Within HSE, a neutral silicon vacancy (V(Si)) (next to 1 C) in CGe2Si3 (C222_1, orthorhombic) (24-atom simulation cell, with respect to the elemental phases) (remark: doubtful: it includes the strain energy of another functional's geometry) is found to have a defect formation enthalpy ΔH_f of 2.81 eV. Within r²SCAN, the neutral tellurium self-interstitial (Te(i)) in AlTe2Zr6 (P31m, trigonal) (27-atom simulation cell, with respect to the elemental phases) is found to have a defect formation enthalpy ΔH_f of 3.23 eV. A neutral titanium vacancy (V(Ti)) (14-fold site) in NTi4 (Cmmm, orthorhombic) (30-atom simulation cell, Ti-rich chemical potentials) was studied in HSE (remark: doubtful: it includes the strain energy of another functional's geometry), where its defect formation enthalpy ΔH_f equals 3.62 eV. A neutral strontium vacancy (V(Sr)) in BNaO3Sr (P2_1/c, monoclinic) (48-atom simulation cell, with respect to the elemental phases) was studied in HSE (remark: doubtful: it includes the strain energy of another functional's geometry), where its defect formation enthalpy ΔH_f equals 9.64 eV. A neutral molybdenum vacancy (V(Mo)) in MgMoO4 (Cmcm, orthorhombic) (36-atom simulation cell, with respect to the elemental phases) was studied in HSE, where its defect formation enthalpy ΔH_f equals 11.73 eV. Within TM, a neutral copper vacancy (V(Cu)) in Cu2Ga2Y (I4/mmm, tetragonal) (25-atom simulation cell, with respect to the elemental phases) (remark: doubtful: it includes the strain energy of another functional's geometry) is found to have a defect formation enthalpy ΔH_f of 0.75 eV. Within GGA-PBEsol, neutral yttrium on the iridium site (Y(Ir)) (next to 3 Y and 6 Zn) in IrYZn (P31m, trigonal) (27-atom simulation cell, with respect to the elemental phases) is found to have a defect formation enthalpy ΔH_f of 2.89 eV. Within PET-OMat-S (machine-learned potential), neutral nickel on the iridium site (Ni(Ir)) in IrNi5 (P-62m, hexagonal) (36-atom simulation cell, Ir-rich chemical potentials) is found to have a defect formation enthalpy ΔH_f of 0.18 eV.